First-principles data

Within r2SCAN+SOC, P-site Sb (SbP) in O4 P1 Tl3 (space group P63) (1 out of 4) (remark: doubtful: it includes the strain energy of another functional's geometry) is found to have a ΔE_sub of 5.12 eV.
Al-site Ge (GeAl) in PdAl intermetallic (space group P213) (1 out of 16) was studied in r2SCAN+SOC (remark: doubtful), where its ΔE_sub equals 0.97 eV.
Ir-site Pb (Pb_Ir) in L10 VIr (space group P4/mmm) (1 out of 16) was studied in DFT (r2SCAN), where its ΔE_sub equals 2.19 eV.
Bi substituting for Mn in Cs2MnSnTe4 (space group P-1) (1 in 4) was studied in DFT (PBEsol), where its ΔE_sub equals 0.56 eV.
Within r2SCAN+rVV10, O substituting for N (site 1 of 3) in Al5BN3As3 (space group P3m1) (1 in 12) is found to have a ΔE_sub of -0.68 eV.
Ga-site Ag (AgGa) in FeCo2Ga intermetallic (space group Fm-3m) (1 out of 8) was studied in DFT (PBEsol), where its ΔE_sub equals 2.33 eV.
Ga-site Pb (PbGa) in ordered Zr2Ga0.5Al0.5 (space group P4/mcc) (1 out of 4) was studied in DFT (r2SCAN), where its ΔE_sub equals 0.72 eV.
As substituting for O (site 1 of 5) in BaMgTe2O7 (space group Ama2) (1 in 28) was studied in DFT (r2SCAN), where its ΔE_sub equals 4.62 eV.
Co-site Cu (CuCo) in BaCo2P4 (barium cobalt phosphide) (space group I4/mmm) (1 out of 8) was studied in DFT (r2SCAN), where its ΔE_sub equals 0.45 eV.
Within hybrid DFT (HSE06), Be substituting for Au in L12 AuCu3 (space group Pm-3m) (1 in 8) is found to have a ΔE_sub of 0.80 eV.
Mg substituting for Ge (4-fold site) in Al6Ge5 (space group R-3c) (1 in 20) was studied in mBEEF (remark: doubtful: it includes the strain energy of another functional's geometry), where its ΔE_sub equals 1.92 eV.
Within PET-OMat-S (machine-learned potential), Zr-site Nb (NbZr) (14-fold site) in Zr3Sb4 (zirconium antimonide) (space group I4/mmm) (1 out of 15) is found to have a ΔE_sub of 1.33 eV.
Cu-site Zn (ZnCu) in AuCuIn intermetallic (space group I4mm) (1 out of 9) was studied in MACE-MPA-0 (machine-learned potential), where its ΔE_sub equals -0.10 eV.
Within SevenNet-0 (machine-learned potential), N-site F (FN) (next to 4 Hf and 2 Zr) in ordered Hf0.2Zr0.6Ti0.2N (space group I4mm) (1 out of 25) is found to have a ΔE_sub of 0.26 eV.
Within DFT (r2SCAN), Ba substituting for Sr in Sr2AuCu3Sn4 (space group C222) (1 in 6) is found to have a ΔE_sub of -0.03 eV.
Ga-site Mg (MgGa) (site 2 of 3) in ordered In0.4Ga0.6P0.6As0.4 (space group Cm) (1 out of 9) was studied in DFT (r2SCAN) (remark: doubtful), where its ΔE_sub equals 0.13 eV.